Computed values

formula	space group	case	method	remark	result
model 2 of the SiO2/Si(001) interface	-	mean line of the regular Si atoms inside the Si in a stack	PBEsol ΔSCF on HSE06 geometries	one small model of the interface	BE(Si 2p) from the valence-band edge E_V of Si after calibration against a single measured line 99.61 eV
the reaction CpH* → (Cp)* + H* on Ru(10-15)	-	-	rev-vdW-DF2	this method missed its lab check	activation energy from the adsorbed reactant 0.48 eV; apparent activation barrier, referenced to the gas-phase reactant -2.35 eV
the reaction Si3H8* + F* → SiH3SiH2SiH2* + HF* on CsCl-type RuSi(110)	-	-	non-spin-polarized r2SCAN+rVV10//rev-vdW-DF2 in VASP	the same calculation in rev-vdW-DF2 missed its lab check; these minima needn't be the lowest	intrinsic forward barrier from the minimum immediately before the transition state 1.650 eV; intrinsic reverse barrier from the local minimum adjoining the transition state on the product side 0.404 eV
diamond cubic Si	Fd-3m	Pt on Si's site next to interstitial C, charge +1, Cs symmetry, local vibrational mode: the 2nd highest of 2	PBEsol at r2SCAN's lattice	-	ω_harm (64-site cell, 1 k-point) 676 cm⁻¹
InGaZnO4 (amorphous, quench rate = 270 K/ps)	-	In atom (bonded to 6 O at 2.13 to 2.35 Å), sample 5, generated by quenching, no defect introduced	LAK on r2SCAN geometries	such values missed their lab check, which had only other elements; a learned potential made the glass; the sign means little, as η is near 1	¹¹⁵In quadrupole coupling C_Q (eQV_zz/h) -93 MHz
CCC(ads) → C2(ads) + C(ads) on Ir(111)	-	-	rev-vdW-DF2	-	r‡(C–C), breaking bond 2.12 Å; absolute value of the transition-state imaginary frequency, frozen slab 257 cm⁻¹; net charge on the adsorbate at the saddle point (Bader partitioning) -0.92 e; ΔZPE‡ (forward) -0.05 eV
aniline adsorbed on Si0.5Ge0.5(100)-(2×1), with one H on each dimer atom	-	coverage 0.82 per nm², intact	ωB97M-V//r2SCAN+rVV10	not checked against measurements; one random arrangement of the alloy	adsorption energy (negative if bound) -0.49 eV
m-HfO2	-	C interstitial defect (C_i), charge +3, spin 1/2, about C1 symmetry, nucleus: Hf with 7 O at 2.01 to 2.33 Å, 4.52 Å from the atom with the most spin	r2SCAN on HSE06 geometries	this charge is never the stable one	atomic spin population (Voronoi partitioning) 0.006 electrons
CH3 adsorbed on Si-terminated tetragonal MoSi2(112)	-	-	optB88-vdW//rev-vdW-DF2	the same calculation in rev-vdW-DF2 missed its lab check	adsorption energy E_ads (negative = bound) -2.82 eV; ΔE_form (ref. CH4(g) and H2(g)) -0.41 eV
gas-phase dissociative ionization e⁻ + Mo(NMe2)2 → Mo(NMe2)⁺ + NMe2 + 2 e⁻	-	-	PBE0-D3(BJ)//ωB97X-D3(BJ)	not checked against measurements	thermochemical threshold at 0 K 9.18 eV
amorphous In-Ga-Zn oxide (In:Ga:Zn = 2:2:1)	-	O atom (bonded to 2 In and 1 Ga; 3.88 Å from the defect) at interstitial H (charge -1; as a hydroxyl; nearest metals Zn at 2.4 Å, Ga at 2.5 Å, In at 2.5 Å, In at 3.0 Å and Ga at 3.2 Å)	r2SCAN	such values missed their lab check; a learned potential made the glass; it may ionize in a larger cell; metals trap two of the electrons, and in HSE06 such forms are almost never as stable as charge +1	¹⁷O quadrupolar coupling constant C_Q 4.79 MHz; quadrupolar asymmetry 0.42
gaseous WCpH2⁺	-	triplet, cation of: (cyclopentadienyl)dihydridotungsten	PBE0-D3(BJ)//ωB97X-D3(BJ)	the singlet is spin-contaminated, so the true gap is probably about twice this	ΔE(triplet → singlet) excluding zero-point energy 0.32 eV
Si3Ge:In (P-4m2, 12.5% of Ge sites, [In] = 1.5×10²¹ cm⁻³)	-	ordered-alloy model without spin-orbit coupling, periodic arrangement of neutral dopant atoms, undoped bulk r2SCAN cell dimensions	LAK on r2SCAN geometries	the same calculation in HSE06 missed its lab check	rigid-band optical mass of the undoped host at the same hole density 0.389 m_e; unscreened plasma frequency ħω_p (rigid-band model of the undoped host, same hole density) 2.31 eV
adsorbate-free Si(001)-(2×1) with one As atom immediately below the reaction site	-	reaction Si2H6(g) → Si2H5* + H* (dissociative adsorption) at the two atoms of one dimer (bare Si and bare Si), surface cell area 2.36 nm²	transition-state theory on rev-vdW-DF2//r2SCAN+rVV10	r2SCAN+rVV10 missed its lab check on barriers; a lower path may exist	log10(k/s⁻¹) from the adsorbed state at 800 °C 10.1; log10(k/s⁻¹) from the adsorbed state at 1000 °C 10.4
4H-SiC	P63mc	interstitial Ta, net spin 0 μB at charge +3 and 1 μB at charge +2	HISS	this method missed its lab check	transition level ε(2+/3+) measured from the VBM 1.39 eV; transition level ε(2+/3+) measured down from the CBM 2.29 eV
(0001)-oriented α-Al2O3 with its surface hydroxylated to 15.3 bridging OH per nm²	-	Hf atom (in C6H17HfN2O; bonded to O and 2 N, and to 3 O of the surface) of the adsorbed product of the step O-Hf(NEtMe)3* + H2O → O-Hf(NEtMe)2(OH)* + HNEtMe (earlier: Hf(NEtMe)4 binds at O-H and loses NEtMe as HNEtMe), θ = 0.73 nm⁻²	r2SCAN+rVV10	the product may have lower forms	Hf–O bond length 2.05 Å; shortest Hf–N bond length 2.05 Å; longest Hf–N bond length 2.09 Å; minimum Hf–O bond distance to the substrate 2.05 Å; longest adsorbate–surface Hf–O bond 2.34 Å; vertical offset Δz from the highest non-H atom of the pre-adsorption surface 1.7 Å